{"formula": "reaction Ru(CH3)Cp(CO)2* → Ru(CH3)Cp(CO)* + CO* on Ru(0001) precovered with 7.5 NH per nm²", "case": "in-plane cell area 1.59 nm²", "xc": "harmonic transition-state theory on r2SCAN+rVV10//rev-vdW-DF2", "remark": "the same calculation in rev-vdW-DF2 missed its lab check on clean surfaces' barriers; the layer has a lower arrangement that the search missed; may be too fast, as any rise to the separated fragments isn't counted", "log₁₀ of the forward rate constant kf (s⁻¹) at 200 °C": 10.2, "log₁₀ of the forward rate constant kf (s⁻¹) at 300 °C": 10.6, "log₁₀ of the forward rate constant kf (s⁻¹) at 400 °C": 10.9, "log₁₀ of the reaction probability per gas-surface collision at 300 °C, without blocking by the layer": 0.0}
{"formula": "step AlH3I* + Cu* -> AlH2I* + CuH* over Al/Cu-terminated θ CuAl2(101)", "xc": "harmonic transition-state theory on RPBE//rev-vdW-DF2", "log10 of the forward rate coefficient in s⁻¹ per surface site at 200 °C, for unit coverages of the reactants": 10.0, "log10 of the forward rate coefficient in s⁻¹ per surface site at 300 °C, for unit coverages of the reactants": 10.6, "log10 of the forward rate coefficient in s⁻¹ per surface site at 400 °C, for unit coverages of the reactants": 11.0, "log10 kb (s⁻¹ per site, unit coverages) at 300 °C": 9.0}
{"formula": "the reaction AlH2(N(CH3)3)* → AlH2* + N(CH3)3* on Al-terminated Ni2Al3(10-11)", "xc": "harmonic transition-state theory on rev-vdW-DF2", "remark": "this method missed its lab check on barriers; only an estimate, as no saddle converged", "log₁₀ of the forward rate constant kf (s⁻¹) at 200 °C": 6.8, "log₁₀ of the forward rate constant kf (s⁻¹) at 300 °C": 8.1, "log₁₀ of the forward rate constant kf (s⁻¹) at 400 °C": 9.0, "log10 kb (s⁻¹ per site, unit coverages) at 300 °C": 7.1}
{"formula": "transfer of one hydrogen atom from H2O* to the surface, leaving OH*, on Rh(211) initially covered with 1.7 Cp rings/nm²", "case": "in-plane cell area 1.78 nm²", "xc": "harmonic transition-state theory on rev-vdW-DF2", "remark": "this method missed its lab check on clean surfaces' barriers; the search may have missed a lower arrangement of the layer", "log₁₀ of the forward rate constant kf (s⁻¹) at 200 °C": 6.6, "log₁₀ of the forward rate constant kf (s⁻¹) at 300 °C": 7.6, "log₁₀ of the forward rate constant kf (s⁻¹) at 400 °C": 8.3, "log10 kb (s⁻¹ per site, unit coverages) at 300 °C": 3.0}